First-principles data

crystal & space group & method & E$_f$ [eV per atom] \\
\hline
InAl$_5$P$_2$As$_3$Sb & Pmm2 & PBEsol & -0.35 \\